First-principles data

Within DFT (r2SCAN), a random alloy of Mo0.733Mn0.267B (Cmcm) is found to have a mean atomic volume of 10 Å³/atom.